Computed values

Task: estimate the r2SCAN result for Na2In(CO3)(PO4) (P21/m).
Answer: hole mass (along a) 10 m_e

Q: What does r2SCAN give for RaGe7P12 (R-3)?
A: The mean Bader basin volume (Ra) is 32.5 Å³, the mean Bader basin volume (Ge) is 16.8 Å³ and the mean Bader basin volume (P) is 24.3 Å³.

Task: estimate the r2SCAN+rVV10 result for RbPbLaBr6 (P-31c).
Answer: distance to the next valence band 0.00 eV

Task: estimate the r2SCAN+U+rVV10 result for Rb3Ag2MnCl9 (P-3m1).
Answer: volume 26 Å³ per atom

Q: What does r2SCAN+rVV10 give for LaCeSiCl2 (P3m1)?
A: The energy above hull is 22 meV/atom, the cohesive energy is 5.05 eV/atom and the density is 4.35 g/cm³.

Task: estimate the r2SCAN+rVV10 result for AgGaI4 (I-4).
Answer: mean Bader basin volume (Ag) 25.2 Å³, mean Bader basin volume (Ga) 15.4 Å³ and mean Bader basin volume (I) 47.3 Å³

Task: estimate the r2SCAN result for Ni5Cu2Zn (I4/mmm).
Answer: quadrupole coupling size (Zn) 1.57 MHz and highest NQR line (Zn) 0.471 MHz

Q: What does HSE06 give for vacancy-ordered double perovskite Cs2HfI6?
A: The calculated band gap is 3.0 eV.